{"compound": "barium manganese trioxide", "space_group": "R3m, rhombohedral", "system": "+1.5% (0001) biaxial strain", "method": "HSE06", "net spin moment [μB/atom]": 0.2}
{"compound": "modified-fluorite ruthenia", "method": "revPBE", "remark": "doubtful: it includes the strain energy of another functional's geometry", "energy relative to the rutile phase [meV atom⁻¹]": 91.70}
{"compound": "CdGe2I6", "space_group": "P-3m1", "method": "LDA", "directionally averaged hole effective mass (harmonic mean) [m_e]": 0.984}
{"compound": "Zr2TiVSi8", "space_group": "P2", "method": "LDA (VWN)", "average DOS within approximately ±0.4 eV of the Fermi level [states/eV per atom]": 0.316}
{"compound": "CsH2SbO4", "space_group": "P21, monoclinic", "method": "PBE", "unit-cell edge length a [Å]": 5.163, "lattice constant b [Å]": 7.022, "lattice parameter c [Å]": 8.474, "D_calc [g/cm³]": 3.584, "average nearest-neighbor distance ⟨d_NN⟩ [Å]": 1.526, "angle between the a and c axes of the conventional cell [°]": 104.8}
{"compound": "LaYAl2O6", "space_group": "I-42m", "system": "-2% biaxial strain in the (001) plane", "method": "PBEsol", "remark": "doubtful", "directionally averaged hole effective mass (harmonic mean) [m_e]": 0.930}
{"compound": "Li2LaGa", "space_group": "Fm-3m", "method": "MACE-MPA-0 (machine-learned potential)", "polycrystalline P-wave velocity [km s⁻¹]": 4.415, "isotropic aggregate V_S [km s⁻¹]": 2.453, "θ_D^el [K]": 298.2}
{"compound": "SrZrO3", "space_group": "Pnma", "system": "+0.75% uniaxial strain along [010]", "method": "HSEsol", "calculated direct gap E_g,dir [eV]": 5.336}
{"compound": "Mg2Cd2ZnHgTe6", "space_group": "C2, monoclinic", "system": "+0.5% (100) biaxial strain", "method": "LDA", "directionally averaged hole effective mass (harmonic mean) [m_e]": 0.186, "E_strain [meV atom⁻¹]": 0.209, "average in-plane stress (tensile positive) [GPa]": 0.208}
{"compound": "ZrW3Si4", "space_group": "Pmm2, orthorhombic", "system": "uniaxially strained by +1% along [010], zero transverse strain", "method": "PBE", "average DOS within approximately ±0.2 eV of the Fermi level [states/eV per atom]": 0.446}
{"compound": "Li4Cd2SnGeS8", "space_group": "Pm, monoclinic", "system": "external pressure of 0.5 GPa", "method": "r2SCAN", "unit-cell edge length a [Å]": 6.443, "lattice constant b [Å]": 7.865, "lattice parameter c [Å]": 6.886, "D_calc [g/cm³]": 3.333, "average nearest-neighbor distance ⟨d_NN⟩ [Å]": 2.357}
{"compound": "Ga6PAs2Sb3", "space_group": "Pm", "system": "+1.5% uniaxial strain along [001], other dimensions held", "method": "PBE", "E_strain [meV atom⁻¹]": 1.715, "σ_uniaxial (tensile > 0) [GPa]": 1.533}